Computed values

At the DFT (LDA) level, an ultrathin sheet of PbO (Pmn21) (4 layers) (remark: doubtful) shows an average electron effective mass of 0.26 mₑ.